First-principles data

Q: What does LDA (VWN) give for Nb3Ta2Ti (P4/mmm)?
A: The electronic DOS in a window of about ±0.2 eV centered on the Fermi energy is 1.686 states/eV per atom.

Task: estimate the BEEF-vdW result for Co5NiTi (P4/mmm).
Answer: electronic DOS in a window of about ±0.2 eV centered on the Fermi energy 1.314 states/eV per atom, spin polarization near the Fermi level -71.29 % and maximum local spin moment 1.630 Bohr magnetons

Q: What does DFT (PBEsol) give for CuInS4Si (I-4) (remark: doubtful: two programs disagree under PBEsol)?
A: The direction-averaged hole mass mh (harmonic mean) is 1.304 m0.

Q: What does r2SCAN meta-GGA give for Ba4MgTe5 (R-3m)?
A: The electron effective mass is 0.40 m0.

Q: What does r2SCAN meta-GGA give for Mg4Sn3GeSb8 (P1)?
A: The direction-averaged hole mass mh (harmonic mean) is 0.181 m0.

Q: What does DFT (PBEsol) give for SrAl2O4 (Pnma)?
A: The bulk modulus B is 180 GPa.

Q: What does HSEsol give for AgCo4Nb (F-43m) (keeping the NbAgCu4 lattice) (remark: doubtful; without LO-TO splitting)?
A: The top zone-centre optical mode is 373 cm⁻¹.

Q: What does r2SCAN meta-GGA give for Bi2HfO6Sr (R3) (under 3 GPa)?
A: The computed energy gap is 3.5 eV.